monoclinic AuBr2ClCs (Cm) by MACE-MPA-0 (machine-learned potential) (remark: without LO-TO splitting) → highest optical phonon frequency at Γ 304 1/cm
orthorhombic CuH6MgSn2 (Amm2) by GGA-PBE → N(E) within ~0.2 eV of EF 0.129 states/eV per atom
monoclinic NiSbTe4 (P2/m), -0.8% uniaxial strain along [100] by DFT-LDA → N(E) within ~0.2 eV of EF 0.593 states/eV per atom
rhombohedral N4Nb2TaZr (R-3m) by SCAN (remark: doubtful: it includes the strain energy of another functional's geometry) → E_f -1.30 eV atom⁻¹